DFT results

PbCd3Si2O9 in P2_1/c, monoclinic, cadmium-site sodium (Na_{Cd}) by the study of a defect (r2SCAN, against HSE06's band edges, with one trapped carrier's self-interaction removed) => dopant formation energy at mid-gap 1.04 eV
LiMg15Al2Te18 in P-1, triclinic, magnesium-site sodium (Na_{Mg}) by the study of a defect (r2SCAN, against HSE06's band edges) => dopant formation energy at mid-gap 0.31 eV
Y2Al25N27 in Imm2, orthorhombic, aluminum-site beryllium (Be_{Al}) by the study of a defect (r2SCAN, against HSE06's band edges) => dopant formation energy at mid-gap 1.41 eV
Cs3Ta2As4O12Cl in P-1, triclinic, arsenic-site germanium (Ge_{As}) by the study of a defect (r2SCAN, against HSE06's band edges) => dopant formation energy at mid-gap 1.33 eV
Cs3RbTlAl3S8 in C2, monoclinic, aluminum-site beryllium (Be_{Al}) by the study of a defect (r2SCAN, against HSE06's band edges, with one trapped carrier's self-interaction removed) => dopant formation energy at mid-gap 0.58 eV
SiS2 in I-42d, tetragonal, silicon-site boron (B_{Si}) by the study of a defect (r2SCAN, against HSE06's band edges) => dopant formation energy at mid-gap 0.91 eV
Cs8Zn11GeS16 in P1, triclinic, zinc-site lithium (Li_{Zn}) by the study of a defect (r2SCAN, against HSE06's band edges, with one trapped carrier's self-interaction removed) => dopant formation energy at mid-gap -0.50 eV
Mg3B2N4 in P4_2/nnm, tetragonal, magnesium-site lithium (Li_{Mg}) by the study of a defect (r2SCAN, against HSE06's band edges, with one trapped carrier's self-interaction removed) => dopant formation energy at mid-gap 1.47 eV
SrB5C2N2H3 in Pc, monoclinic, boron-site beryllium (Be_{B}) by the study of a defect (r2SCAN, against HSE06's band edges) => dopant formation energy at mid-gap 0.98 eV
WB6O12 in R-3, Be on B's site by the study of a defect (r2SCAN+rVV10, against HSE06's band edges) => dopant formation energy at mid-gap 1.86 eV
PbMg2SnO6 in R3, rhombohedral, magnesium-site lithium (Li_{Mg}) by the study of a defect (r2SCAN, against HSE06's band edges, with one trapped carrier's self-interaction removed) => dopant formation energy at mid-gap 1.37 eV
NaAgBeGeO4 in Pc, monoclinic, beryllium-site lithium (Li_{Be}) by the study of a defect (r2SCAN, against HSE06's band edges, with one trapped carrier's self-interaction removed) => dopant formation energy at mid-gap 0.47 eV
Ag2PbAl2Sn3S8 in P2_1/c, monoclinic, tin-site indium (In_{Sn}) by the study of a defect (r2SCAN+rVV10, against HSE06's band edges) => dopant formation energy at mid-gap 0.80 eV
ScAlTiO5 in Pnma, Be on Al's site by the study of a defect (r2SCAN, against HSE06's band edges, with one trapped carrier's self-interaction removed) => dopant formation energy at mid-gap 2.03 eV
PbMg4Zn14Sn3Te2O32 in C2, monoclinic, zinc-site lithium (Li_{Zn}) by the study of a defect (r2SCAN, against HSE06's band edges, with one trapped carrier's self-interaction removed) => dopant formation energy at mid-gap 0.62 eV
Ca3B2N4 in I2_13, cubic, calcium-site sodium (Na_{Ca}) by the study of a defect (r2SCAN, against HSE06's band edges, with one trapped carrier's self-interaction removed) => dopant formation energy at mid-gap 2.88 eV
ZnAlON in P4_1, tetragonal, aluminum-site beryllium (Be_{Al}) by the study of a defect (r2SCAN, against HSE06's band edges, with one trapped carrier's self-interaction removed) => dopant formation energy at mid-gap 1.77 eV
Ba2MgH2S2 in I4/mmm, tetragonal, barium-site potassium (K_{Ba}) by the study of a defect (r2SCAN, against HSE06's band edges) => dopant formation energy at mid-gap 1.50 eV
Mg2HgTe3 in Pnnm, orthorhombic, magnesium-site lithium (Li_{Mg}) by the study of a defect (r2SCAN+rVV10, against HSE06's band edges) => dopant formation energy at mid-gap 0.26 eV
BiAsO3 in P2_1/c, monoclinic, arsenic-site germanium (Ge_{As}) by the study of a defect (r2SCAN+rVV10, against HSE06's band edges, with one trapped carrier's self-interaction removed) => dopant formation energy at mid-gap 1.20 eV
NaB3CN2 in Cmcm, orthorhombic, boron-site beryllium (Be_{B}) by the study of a defect (r2SCAN, against HSE06's band edges, with one trapped carrier's self-interaction removed) => dopant formation energy at mid-gap 1.96 eV
Ba3Ca4H12BrCl in P-6, hexagonal, calcium-site sodium (Na_{Ca}) by the study of a defect (r2SCAN, against HSE06's band edges) => dopant formation energy at mid-gap 0.57 eV
BiAs3O6 in P-1, triclinic, arsenic-site germanium (Ge_{As}) by the study of a defect (r2SCAN+rVV10, against HSE06's band edges) => dopant formation energy at mid-gap 1.63 eV
Ba2CaH6 in Pnma, Cs on Ba's site by the study of a defect (r2SCAN+rVV10, against HSE06's band edges) => dopant formation energy at mid-gap 1.84 eV